Calculated properties

At the r2SCAN meta-GGA level, an O atom (neighbours Zn at 1.91 Å (which has 4 O), Zn at 1.97 Å (3 O), In at 2.18 Å (5 O), In at 2.48 Å (6 O); 3.02 Å from the defect) at interstitial H (charge -1; as H on metal; nearest metals Zn at 1.6 Å, Zn at 1.8 Å, In at 2.6 Å, In at 2.8 Å and Zn at 3.2 Å) in a-InZnO (In:Zn = 1:1) (remark: not checked against measurements; a learned potential made the glass; usually not the lowest form at this charge; includes a lasting rearrangement of the glass; without the cell's charged background, about 0.2 eV higher per unit of positive charge; with the core hole its sign may differ) shows an initial-state O 1s core-level shift (CLS) from the mean O binding energy in the defect-free film of 0.18 eV and a ΔEB(O 1s, initial state) with respect to the same site in the defect-free cell of 0.32 eV.
According to PBEsol on HSE06 geometries, the model's only O atom bonded to two Hf and two La in the amorphous HfO2 in a stack of lanthanum-doped HfO2/SiO2 on (001) silicon (remark: atoms' shifts narrowly missed their lab check; one small model of the interface; includes this model's interface dipole) has an initial-state O 1s binding-energy shift (relative to the mean line inside the amorphous SiO2 on the channel's upper face) of -0.90 eV.
At the r2SCAN meta-GGA level, an O atom (bonded to 1 Ga and 3 Zn; 3.70 Å from the defect) at interstitial H (charge -1; as a hydroxyl; nearest metals Ga at 2.4 Å, Zn at 2.5 Å, Zn at 2.6 Å, Ga at 2.8 Å and Ga at 3.0 Å) in amorphous InGaZnO_x (In/Ga/Zn molar ratio 1/1/4) (remark: not checked against measurements; a learned potential made the glass; it may ionize in a larger cell; metals trap two of the electrons, and in HSE06 such forms are almost never as stable as charge +1; without the cell's charged background, about 0.2 eV higher per unit of positive charge; with the core hole its sign may differ) shows an initial-state O 1s core-level shift (CLS) from the mean O binding energy in the defect-free film of 0.08 eV and a ΔEB(O 1s, initial state) with respect to the same site in the defect-free cell of -0.18 eV.
At the r2SCAN meta-GGA level, an O atom (bonded to 2 In and 1 Ga; 2.86 Å from the defect) at an O vacancy (charge +2; the missing O was bonded to 1 In, 1 Ga and 1 Zn; nearest metals Zn at 2.1 Å, Ga at 2.7 Å, In at 2.9 Å, Zn at 3.4 Å and Ga at 3.5 Å) in amorphous InGaZnO_x (In/Ga/Zn molar ratio 1/2/1) (remark: not checked against measurements; a learned potential made the glass; includes a lasting rearrangement of the glass; without the cell's charged background, about 0.2 eV higher per unit of positive charge; with the core hole its sign may differ) shows an initial-state O 1s core-level shift (CLS) from the mean O binding energy in the defect-free film of 0.04 eV and a ΔEB(O 1s, initial state) with respect to the same site in the defect-free cell of 0.12 eV.
According to r2SCAN meta-GGA, an O atom (bonded to 1 In and 2 Ga; 2.93 Å from the defect) at interstitial H (charge -1; as H on metal; nearest metals In at 1.8 Å, Ga at 1.9 Å, Ga at 3.2 Å, In at 3.3 Å and Ga at 3.7 Å) in a-InGaO (In:Ga = 1:2) (remark: not checked against measurements; a learned potential made the glass; usually not the lowest form at this charge; without the cell's charged background, about 0.2 eV higher per unit of positive charge; with the core hole its sign may differ) has an initial-state O 1s core-level shift (CLS) from the mean O binding energy in the defect-free film of -0.29 eV and a ΔEB(O 1s, initial state) with respect to the same site in the defect-free cell of 0.10 eV.
At the r2SCAN meta-GGA level, an O atom (bonded to 1 In and 3 Zn; 3.05 Å from the defect) at interstitial H (charge -1; as H on metal; nearest metals Zn at 1.7 Å, Zn at 1.7 Å, Ga at 2.2 Å, In at 2.8 Å and In at 3.0 Å) in amorphous InGaZnO4 (remark: not checked against measurements; a learned potential made the glass; usually not the lowest form at this charge; without the cell's charged background, about 0.2 eV higher per unit of positive charge; with the core hole its sign may differ) shows an initial-state O 1s core-level shift (CLS) from the mean O binding energy in the defect-free film of 0.11 eV and a ΔEB(O 1s, initial state) with respect to the same site in the defect-free cell of 0.01 eV.
At the r2SCAN meta-GGA level, an O atom (bonded to 4 In; 2.56 Å from the defect) at interstitial H (charge -1; as H on metal; nearest metals In at 1.8 Å, In at 2.0 Å, In at 2.4 Å, In at 3.2 Å and In at 3.6 Å) in amorphous In-Ga-Zn oxide (In:Ga:Zn = 4:1:1) (remark: not checked against measurements; a learned potential made the glass; the structure isn't a minimum in HSE06; usually not the lowest form at this charge; includes a lasting rearrangement of the glass; without the cell's charged background, about 0.2 eV higher per unit of positive charge; with the core hole its sign may differ) shows an initial-state O 1s core-level shift (CLS) from the mean O binding energy in the defect-free film of 0.04 eV and a ΔEB(O 1s, initial state) with respect to the same site in the defect-free cell of -0.12 eV.
At the r2SCAN meta-GGA level, an O atom (bonded to 3 Ga; 3.05 Å from the defect) at an O vacancy (charge 0; the missing O was bonded to 2 Ga and 1 Zn; nearest metals Ga at 1.5 Å, Ga at 1.7 Å, Zn at 2.2 Å, Ga at 3.2 Å and Ga at 3.3 Å) in amorphous Ga-Zn oxide (Ga:Zn = 2:1) (remark: not checked against measurements; a learned potential made the glass; with the core hole its sign may differ) shows an initial-state O 1s core-level shift (CLS) from the mean O binding energy in the defect-free film of 0.34 eV and a ΔEB(O 1s, initial state) with respect to the same site in the defect-free cell of -0.17 eV.
According to r2SCAN meta-GGA, an O atom (bonded to 3 In and 1 Ga; 2.63 Å from the defect) at interstitial H (charge +1; as a hydroxyl; nearest metals In at 2.4 Å, In at 2.6 Å, In at 2.7 Å, In at 2.7 Å and Ga at 2.9 Å) in a-InGaO (In:Ga = 2:1) (remark: not checked against measurements; a learned potential made the glass; without the cell's charged background, about 0.2 eV higher per unit of positive charge; with the core hole its sign may differ) has an initial-state O 1s core-level shift (CLS) from the mean O binding energy in the defect-free film of 0.07 eV and a ΔEB(O 1s, initial state) with respect to the same site in the defect-free cell of 0.07 eV.
According to r2SCAN meta-GGA, an O atom (bonded to 3 In; to 4 In without the defect; 2.65 Å from the defect) at an O vacancy (charge +2; the missing O was bonded to 3 In; nearest metals In at 2.4 Å, In at 2.6 Å, In at 2.9 Å, In at 2.9 Å and Zn at 3.2 Å) in amorphous In-Ga-Zn oxide (In:Ga:Zn = 10:1:1) (remark: not checked against measurements; a learned potential made the glass; without the cell's charged background, about 0.2 eV higher per unit of positive charge; with the core hole its sign may differ) has an initial-state O 1s core-level shift (CLS) from the mean O binding energy in the defect-free film of 0.27 eV and a ΔEB(O 1s, initial state) with respect to the same site in the defect-free cell of 0.09 eV.
At the r2SCAN meta-GGA level, an O atom (bonded to 3 In and 1 Ga; 2.76 Å from the defect) at interstitial H (charge +1; as a hydroxyl; nearest metals In at 2.6 Å, In at 2.8 Å, In at 2.8 Å, In at 3.0 Å and Ga at 3.1 Å) in amorphous InGaZnO_x (In/Ga/Zn molar ratio 2/1/1) (remark: not checked against measurements; a learned potential made the glass; without the cell's charged background, about 0.2 eV higher per unit of positive charge; with the core hole its sign may differ) shows an initial-state O 1s core-level shift (CLS) from the mean O binding energy in the defect-free film of 0.20 eV and a ΔEB(O 1s, initial state) with respect to the same site in the defect-free cell of 0.02 eV.
At the r2SCAN meta-GGA level, an O atom (neighbours Ga at 1.84 Å (which has 4 O), Ga at 1.84 Å (4 O), Zn at 1.96 Å (4 O)) in a-GaZnO (Ga:Zn = 1:2) (quenched structure 1, no defects) (remark: not checked against measurements; a learned potential made the glass) shows an initial-state O 1s core-level shift (CLS) from the mean O binding energy in the defect-free film of 0.05 eV.
According to r2SCAN meta-GGA, an O atom (bonded to 3 In and 1 Ga; 3.19 Å from the defect) at an O vacancy (charge 0; the missing O was bonded to 3 In; nearest metals In at 1.6 Å, In at 2.0 Å, In at 2.2 Å, Ga at 3.0 Å and Zn at 3.2 Å) in amorphous In-Ga-Zn oxide (In:Ga:Zn = 4:2:3) (remark: not checked against measurements; a learned potential made the glass; with the core hole its sign may differ) has an initial-state O 1s core-level shift (CLS) from the mean O binding energy in the defect-free film of 0.20 eV and a ΔEB(O 1s, initial state) with respect to the same site in the defect-free cell of -0.16 eV.
At the r2SCAN meta-GGA level, an O atom (bonded to 1 In and 3 Zn; 3.49 Å from the defect) at an O vacancy (charge +2; the missing O was bonded to 2 In and 2 Zn; nearest metals Zn at 1.8 Å, Zn at 2.4 Å, In at 2.6 Å, Zn at 2.6 Å and In at 2.7 Å) in amorphous In-Zn oxide (In:Zn = 1:3) (remark: not checked against measurements; a learned potential made the glass; without the cell's charged background, about 0.2 eV higher per unit of positive charge; with the core hole its sign may differ) shows an initial-state O 1s core-level shift (CLS) from the mean O binding energy in the defect-free film of 0.07 eV and a ΔEB(O 1s, initial state) with respect to the same site in the defect-free cell of 0.17 eV.
At the r2SCAN meta-GGA level, an O atom (bonded to 2 In and 2 Ga; 2.73 Å from the defect) at an O vacancy holding one H (charge -1; as H on metal; the missing O was bonded to 3 In and 1 Ga; nearest metals In at 2.0 Å, Ga at 2.1 Å, In at 2.2 Å, In at 2.4 Å and Ga at 3.2 Å) in a-InGaO (In:Ga = 1:1) (remark: not checked against measurements; a learned potential made the glass; it may ionize in a larger cell; metals trap two of the electrons, and in HSE06 such forms are almost never as stable as charge +1; without the cell's charged background, about 0.2 eV higher per unit of positive charge; with the core hole its sign may differ) shows an initial-state O 1s core-level shift (CLS) from the mean O binding energy in the defect-free film of 0.29 eV and a ΔEB(O 1s, initial state) with respect to the same site in the defect-free cell of 0.15 eV.
According to r2SCAN meta-GGA, an O atom (bonded to 3 In and 1 Ga; 2.96 Å from the defect) at an O vacancy (charge +2; the missing O was bonded to 1 In and 2 Ga; nearest metals Ga at 2.0 Å, Ga at 2.1 Å, In at 2.2 Å, Ga at 3.2 Å and In at 3.2 Å) in a-InGaO (In:Ga = 3:1) (remark: not checked against measurements; a learned potential made the glass; without the cell's charged background, about 0.2 eV higher per unit of positive charge; with the core hole its sign may differ) has an initial-state O 1s core-level shift (CLS) from the mean O binding energy in the defect-free film of 0.33 eV and a ΔEB(O 1s, initial state) with respect to the same site in the defect-free cell of -0.09 eV.
At the r2SCAN meta-GGA level, an O atom (bonded to 3 In and 1 Zn; 2.50 Å from the defect) at an O vacancy holding two H (charge 0; as two H on metals; the missing O was bonded to 3 In and 1 Ga; nearest metals Ga at 1.9 Å, In at 2.3 Å, In at 2.3 Å, In at 2.4 Å and In at 3.5 Å) in amorphous InGaZnO_x (In/Ga/Zn molar ratio 5/1/3) (remark: not checked against measurements; a learned potential made the glass; with the core hole its sign may differ) shows an initial-state O 1s core-level shift (CLS) from the mean O binding energy in the defect-free film of -0.08 eV and a ΔEB(O 1s, initial state) with respect to the same site in the defect-free cell of 0.11 eV.
At the r2SCAN meta-GGA level, an O atom (bonded to 4 In; 3.25 Å from the defect) at an O vacancy holding one H (charge +1; as H on metal; the missing O was bonded to 3 In; nearest metals In at 2.3 Å, In at 2.7 Å, In at 2.8 Å, In at 2.8 Å and In at 3.6 Å) in amorphous In2O3 (remark: not checked against measurements; a learned potential made the glass; without the cell's charged background, about 0.2 eV higher per unit of positive charge; with the core hole its sign may differ) shows an initial-state O 1s core-level shift (CLS) from the mean O binding energy in the defect-free film of -0.12 eV and a ΔEB(O 1s, initial state) with respect to the same site in the defect-free cell of 0.12 eV.
At the r2SCAN meta-GGA level, an O atom (bonded to 2 In and 1 Zn; to 2 In, 1 Ga and 1 Zn without the defect; 1.69 Å from the defect) at an O vacancy (charge +2; the missing O was bonded to 2 In and 2 Zn; nearest metals Zn at 1.9 Å, In at 2.2 Å, In at 2.3 Å, Zn at 2.5 Å and In at 3.6 Å) in amorphous InGaZnO_x (In/Ga/Zn molar ratio 3/1/2) (remark: not checked against measurements; a learned potential made the glass; without the cell's charged background, about 0.2 eV higher per unit of positive charge; with the core hole its sign may differ) shows an initial-state O 1s core-level shift (CLS) from the mean O binding energy in the defect-free film of 0.02 eV and a ΔEB(O 1s, initial state) with respect to the same site in the defect-free cell of 0.47 eV.
According to r2SCAN meta-GGA, an O atom (neighbours Ga at 1.94 Å (which has 5 O), Ga at 2.01 Å (5 O), Ga at 2.04 Å (6 O), Ga at 2.04 Å (5 O)) in amorphous Ga2O3 (defect-free, quenched sample 4) (remark: not checked against measurements; a learned potential made the glass) has an initial-state O 1s core-level shift (CLS) from the mean O binding energy in the defect-free film of -0.11 eV.
At the r2SCAN meta-GGA level, an O atom (bonded to 3 In and 1 Zn; 2.59 Å from the defect) at interstitial H (charge +1; as a hydroxyl; nearest metals Zn at 2.3 Å, In at 2.6 Å, In at 2.8 Å, Ga at 2.8 Å and Zn at 3.3 Å) in amorphous InGaZnO_x (In/Ga/Zn molar ratio 1/1/2) (remark: not checked against measurements; a learned potential made the glass; without the cell's charged background, about 0.2 eV higher per unit of positive charge; with the core hole its sign may differ) shows an initial-state O 1s core-level shift (CLS) from the mean O binding energy in the defect-free film of 0.36 eV and a ΔEB(O 1s, initial state) with respect to the same site in the defect-free cell of 0.11 eV.
At the r2SCAN meta-GGA level, an O atom (bonded to 3 Ga; 3.43 Å from the defect) at interstitial H (charge -1; as a hydroxyl; nearest metals Zn at 2.5 Å, Ga at 2.5 Å, In at 2.6 Å, Zn at 2.6 Å and Zn at 2.9 Å) in amorphous In-Ga-Zn oxide (In:Ga:Zn = 1:3:6) (remark: not checked against measurements; a learned potential made the glass; metals trap two of the electrons, and in HSE06 such forms are almost never as stable as charge +1; includes a lasting rearrangement of the glass; without the cell's charged background, about 0.2 eV higher per unit of positive charge; with the core hole its sign may differ) shows an initial-state O 1s core-level shift (CLS) from the mean O binding energy in the defect-free film of 0.24 eV and a ΔEB(O 1s, initial state) with respect to the same site in the defect-free cell of -0.51 eV.
According to r2SCAN meta-GGA, an O atom (neighbours Ga at 1.80 Å (which has 4 O), Ga at 1.92 Å (6 O), Ga at 1.93 Å (5 O)) in amorphous In-Ga-Zn oxide (In:Ga:Zn = 1:4:1) (defect-free, quenched sample 2) (remark: not checked against measurements; a learned potential made the glass) has an initial-state O 1s core-level shift (CLS) from the mean O binding energy in the defect-free film of -0.56 eV.
At the r2SCAN meta-GGA level, an O atom (bonded to 2 In and 2 Zn; 3.69 Å from the defect) at interstitial H (charge -1; as a hydroxyl; nearest metals Zn at 2.4 Å, Zn at 2.6 Å, In at 2.7 Å, In at 2.7 Å and Zn at 2.8 Å) in amorphous InGaZnO_x (In/Ga/Zn molar ratio 2/1/3) (remark: not checked against measurements; a learned potential made the glass; it may ionize in a larger cell; metals trap two of the electrons, and in HSE06 such forms are almost never as stable as charge +1; includes a lasting rearrangement of the glass; without the cell's charged background, about 0.2 eV higher per unit of positive charge; with the core hole its sign may differ) shows an initial-state O 1s core-level shift (CLS) from the mean O binding energy in the defect-free film of 0.22 eV and a ΔEB(O 1s, initial state) with respect to the same site in the defect-free cell of -0.14 eV.